DFT results

| formula | case | method | remark | result |
|---|---|---|---|---|
| the reaction CH3CHCHC* → CH2CHCHC* + H* on Si-terminated C54-TiSi2(111) | - | harmonic transition-state theory on r²SCAN+rVV10//rev-vdW-DF2 | the same calculation in rev-vdW-DF2 missed its lab check on barriers; the surface itself rearranges | log10 of the forward rate constant in s⁻¹ (200 °C) 0.2; log10 of the forward rate constant in s⁻¹ (300 °C) 2.4; log10 of the forward rate constant in s⁻¹ (400 °C) 4.0; log10 of the backward rate constant in s⁻¹ (300 °C, per site at unit coverages) 3.6 |
| H loss from adsorbed cyclopentadienyl to give cyclo[CCHCHCHCH]* and H* on Ir(211) | - | harmonic transition-state theory on optB88-vdW//rev-vdW-DF2 | the same calculation in rev-vdW-DF2 missed its lab check on barriers | log10 of the forward rate constant in s⁻¹ (200 °C) 1.2; log10 of the forward rate constant in s⁻¹ (300 °C) 3.4; log10 of the forward rate constant in s⁻¹ (400 °C) 4.9; log10 of the backward rate constant in s⁻¹ (300 °C, per site at unit coverages) 4.1 |
| the reaction Ru(OH)* → RuO* + H* on Ru(10-11) | - | harmonic transition-state theory on rev-vdW-DF2 | this method missed its lab check on barriers; a much lower path may exist | log10 of the forward rate constant in s⁻¹ (200 °C) -0.3; log10 of the forward rate constant in s⁻¹ (300 °C) 1.7; log10 of the forward rate constant in s⁻¹ (400 °C) 3.2; log10 of the backward rate constant in s⁻¹ (300 °C, per site at unit coverages) 1.5 |
| the reaction AlHCl2* → AlCl2* + H* on Mo(110) | - | harmonic transition-state theory on r²SCAN+rVV10//rev-vdW-DF2 | the same calculation in rev-vdW-DF2 missed its lab check on barriers | log10 of the forward rate constant in s⁻¹ (200 °C) 12.3; log10 of the forward rate constant in s⁻¹ (300 °C) 12.5; log10 of the forward rate constant in s⁻¹ (400 °C) 12.7; log10 of the backward rate constant in s⁻¹ (300 °C, per site at unit coverages) 11.0; log10 of the reaction probability per collision from the gas (300 °C) 0.0 |
| reaction Ru(dmbd)(CO)* → Ru(CO)* + dmbd* on Ru/Si-terminated CsCl-type RuSi(110) | dmbd: 2,3-dimethylbutadiene | harmonic transition-state theory on RPBE//rev-vdW-DF2 | - | log10 of the forward rate constant in s⁻¹ (200 °C) -6.5; log10 of the forward rate constant in s⁻¹ (300 °C) -2.8; log10 of the forward rate constant in s⁻¹ (400 °C) -0.2; log10 of the backward rate constant in s⁻¹ (300 °C, per site at unit coverages) 9.4 |
| SiCl2OH(ads) → SiClOH(ads) + Cl(ads) on tetragonal MoSi2(110) (Mo/Si termination) | - | harmonic transition-state theory on RPBE//rev-vdW-DF2 | the saddle is mainly another motion than the bond's breaking | log10 of the forward rate constant in s⁻¹ (200 °C) 12.8; log10 of the forward rate constant in s⁻¹ (300 °C) 12.7; log10 of the forward rate constant in s⁻¹ (400 °C) 12.7; log10 of the backward rate constant in s⁻¹ (300 °C, per site at unit coverages) 9.2 |
| *Al(C2H5)2F → *Al(C2H5)2 + *F on RuAl(100) (Al-terminated) | - | harmonic transition-state theory on r²SCAN+rVV10//rev-vdW-DF2 | the same calculation in rev-vdW-DF2 missed its lab check on barriers | log10 of the forward rate constant in s⁻¹ (200 °C) 0.9; log10 of the forward rate constant in s⁻¹ (300 °C) 3.1; log10 of the forward rate constant in s⁻¹ (400 °C) 4.7; log10 of the backward rate constant in s⁻¹ (300 °C, per site at unit coverages) 10.9; log10 of the reaction probability per collision from the gas (300 °C) 0.0 |
| *SiCl2F2 → *SiCl2F + *F on TaSi2(10-12) (Si-terminated) | - | harmonic transition-state theory on optB88-vdW//rev-vdW-DF2 | the same calculation in rev-vdW-DF2 missed its lab check on barriers; the saddle is mainly another motion than the bond's breaking | log10 of the forward rate constant in s⁻¹ (200 °C) 4.5; log10 of the forward rate constant in s⁻¹ (300 °C) 5.8; log10 of the forward rate constant in s⁻¹ (400 °C) 6.7; log10 of the backward rate constant in s⁻¹ (300 °C, per site at unit coverages) 2.7; log10 of the reaction probability per collision from the gas (300 °C) -6.9 |